HF(ads) on W(110)
functional: rev-vdW-DF2
shortest bond from adsorbate F to surface W: 2.44 Å
F-H bond length within the adsorbate: 0.97 Å